Calculated properties

According to DFT-HSE06, monoclinic Tl3La2PmS6 (No. 12) (remark: 4f levels left out) has a calculated direct gap E_g^dir of 2.80 eV.

According to r2SCAN+rVV10, triclinic CsLi2Cu2Br6 (No. 2) has a formation energy per atom of -1.17 eV per atom.

According to DFT-r2SCAN, orthorhombic MgAu14Ge (No. 38) has an ω_p of 5.57 eV, a v_F,rms of 8.26 ×10⁵ m/s, a ρλ of 14.1 ×10⁻¹⁶ Ω m², a smallest principal plasma frequency of 5.45 eV, a max. plasma freq. of 5.79 eV and a resistivity × MFP along the best axis of 13.5 ×10⁻¹⁶ Ω m².

According to DFT-r2SCAN, tetragonal Ba2Pt5P (No. 107) has a volume-normalized absorption cross section of a small nanosphere in water (400–700 nm) of 15 μm²/μm³ and a volume-normalized absorption cross section of a small nanosphere in water (700–1350 nm) of 5.8 μm²/μm³.

According to r2SCAN shifted to the HSE06 gap, orthorhombic Na2ScF5 (No. 63) has an energy at which direct absorption first reaches 1 per micrometre of 9.09 eV, a calculated onset–gap separation (E_onset − E_gap) of 0.31 eV, an energy at which direct absorption first reaches 10 per micrometre of 9.18 eV, an α at 589 nm (direct transitions only) of 0.00 per μm and an ideal solar cell efficiency η (thickness L = 0.5 μm, direct absorption) of 0.0 %.

At the DFT-r2SCAN level, CaReN3 (C2/c) shows a n(Re 5d) per atom summed over filled states of 4.2, a rhenium 5d band centre (filled states only, valence band top at zero) of -4.19 eV, a n(N 2p) per atom summed over filled states of 4.1 and a nitrogen 2p band centre (filled states only, valence band top at zero) of -2.33 eV.

According to DFT-r2SCAN, rhombohedral BaPdPt2Ga4 (No. 166) has an ε_2 at 0.5 eV excluding the intraband (Drude) term of 56, an ε_2 at 0.75 eV excluding the intraband (Drude) term of 53, an ε_2 at 1 eV excluding the intraband (Drude) term of 32, an ε_2 at 1.25 eV excluding the intraband (Drude) term of 24, an ε_2 at 1.5 eV excluding the intraband (Drude) term of 20 and an ε_2 at 2 eV excluding the intraband (Drude) term of 13.

At the r2SCAN+rVV10 level, monoclinic Co3IrSe8 (No. 12) shows a N(E_F) of 0.65 per eV per atom.

According to DFT-r2SCAN, monoclinic PdPtIn (No. 11) has an electric field gradient (EFG) V_zz at palladium nuclei of -1.42 ×10²¹ V/m², an EFG asymmetry parameter η at the Pd site of 0.40, a magnitude of the Pd quadrupole coupling constant of 22.7 MHz, a highest zero-field quadrupole resonance frequency of the Pd nuclei of 6.62 MHz, an electric field gradient (EFG) V_zz at indium nuclei of -4.07 ×10²¹ V/m² and an EFG asymmetry parameter η at the In site of 0.34.

At the DFT-r2SCAN level, La6Co2Ag (Immm) shows a first-neighbor distance r(La–Co) of 2.51 Å and a first-neighbor distance r(La–Ag) of 3.06 Å.

As measured, ZnSiAs2 (I-42d) has a smallest direct gap of 2.12 eV (300 K, reflectance spectra) and a band gap of 1.7 eV (chalcopyrite, 300 K, direct). At the GW (G₀W₀@r2SCAN) level, chalcopyrite ZnSiAs2 shows a calculated direct gap E_g^dir of 1.93 eV, a QP weight at the VBM of 0.78, a QP weight at the CBM of 0.80, a calculated E_g (with SOC) of 1.87 eV and a calculated minimum direct band gap with spin-orbit coupling of 1.87 eV.

According to r2SCAN + spin-orbit coupling, CsLaGeS4 (P21/m) has a spin splitting of the valence band of 0.00 meV, a valence-band spin-splitting strength α_v of 0.00 eV Å, a conduction-band spin splitting of 0.00 meV and a conduction-band spin-splitting constant α of 0.00 eV Å.

At the DFT-r2SCAN level, monoclinic Li3U2PuS6 (No. 12) shows a n(U 6d) per atom summed over filled states of 2.2, a n(U 5f) per atom summed over filled states of 3.0, an occupied U 5f band center relative to the Fermi level of -0.85 eV, a n(Pu 6d) per atom summed over filled states of 2.0, a n(Pu 5f) per atom summed over filled states of 5.4 and an occupied Pu 5f band center relative to the Fermi level of -1.01 eV.

At the DFT-r2SCAN level, TaRuRhGe (I-4m2) shows a spectral reflectance R(λ) at 450 nm of 54 %, a spectral reflectance R(λ) at 550 nm of 54 %, a spectral reflectance R(λ) at 633 nm of 53 % and a spectral reflectance R(λ) at 650 nm of 54 %.

At the DFT-r2SCAN level, tetragonal Ca2PtGa7 (No. 115) shows a formation energy per atom of -0.55 eV per atom.

According to DFT-r2SCAN, monoclinic Ca3Cu2Sn3 (No. 12) has a D(E_F) with spin-orbit interaction of 0.32 per eV per atom.

At the DFT-r2SCAN level, orthorhombic Cu2AlF6 (No. 58) shows a B/G of 2.69, a longitudinal speed of sound of 4.36 km s⁻¹, a shear sound velocity of 2.17 km s⁻¹, a v_m of 2.44 km s⁻¹, a θ_Debye of 315 K and a minimum lattice thermal conductivity of 0.91 W/m·K.

According to DFT-r2SCAN, Ta3IrN (Cmcm) has an ω_p of 3.77 eV, a v_F,rms of 3.66 ×10⁵ m/s, a ρλ of 13.6 ×10⁻¹⁶ Ω m², a smallest principal plasma frequency of 3.30 eV, a max. plasma freq. of 4.05 eV and a resistivity × MFP along the best axis of 11.8 ×10⁻¹⁶ Ω m².

According to DFT-r2SCAN, MgNi4P3 (P4/mmm) has an electric field gradient (EFG) V_zz at magnesium nuclei of -0.50 ×10²¹ V/m², an EFG asymmetry parameter η at the Mg site of 0.00, a magnitude of the Mg quadrupole coupling constant of 2.39 MHz, a highest zero-field quadrupole resonance frequency of the Mg nuclei of 0.718 MHz, an electric field gradient (EFG) V_zz at nickel nuclei of -3.21 ×10²¹ V/m² and an EFG asymmetry parameter η at the Ni site of 0.62.

At the DFT-r2SCAN level, Cs4KLiGa2F12 (R-3m) shows a n(Ga 4p) per atom summed over filled states of 0.6, a gallium 4p band centre (filled states only, valence band top at zero) of -2.52 eV, a n(F 2p) per atom summed over filled states of 5.7 and a fluorine 2p band centre (filled states only, valence band top at zero) of -0.95 eV.

According to DFT-r2SCAN, IrF4 (Fdd2) has a Curie point of 24 K, a mean-field estimate of the ordering temperature of 37 K, a Curie–Weiss temperature of 37 K, a width of the magnon spectrum of 35 meV, a magnon stiffness constant D of 38 meV Å² and an A_exch of 0.24 pJ/m.

According to r2SCAN+rVV10, rhombohedral La8As4P3S (No. 166) has an unscreened Drude ħω_p of 2.56 eV, a lowest bulk plasmon energy of 0.77 eV, a transparency window width above the plasmon energy of 0.35 eV, a percentage of solar radiation absorbed by an opaque slab of 68 %, a luminous transmittance of a 10 nm thick film of 49 % and a width of the hyperbolic frequency range of 0.00 eV.

According to DFT-r2SCAN, trigonal RaFeIO6 (No. 149) has a Bader partial charge averaged over Ra sites of 1.75 e, a Bader partial charge averaged over Fe sites of 1.88 e, a Bader partial charge averaged over I sites of 3.61 e and a Bader partial charge averaged over O sites of -1.21 e.

According to DFT-r2SCAN, tetragonal AmCmV2O8 (No. 119) has an Am spin moment magnitude (with SOC) of 5.23 Bohr magnetons and a size of the spin moment μ_S per curium atom with spin-orbit interaction included of 6.26 Bohr magnetons.